initially adsorbate-free Al(111) slab with O added at an areal density of 1.2 nm⁻², recoil ejection of AlO from the surface, kick along the outward normal to the group AlO as a whole with ligands that it shared with its neighbours, which has 9 Al-Al and 2 O-Al bonds to the surface and whose Al lies 0.76 Å below the highest atom, 0.83 nm² cell at 0 K, one trajectory after a recoil of 11.1 eV
functional: r2SCAN molecular dynamics
greatest force pulling the AlO back: 3.15 eV/Å
rise of the AlO at the greatest force: 0.960 Å
angle of its flight from the normal (as the AlO comes clear): 18 degrees
kinetic energy of its lateral motion (as the AlO comes clear): 0.19 eV
kinetic energy of its rotation and vibration (as the AlO comes clear): 1.76 eV
kinetic energy of the slab (as the AlO comes clear): 0.40 eV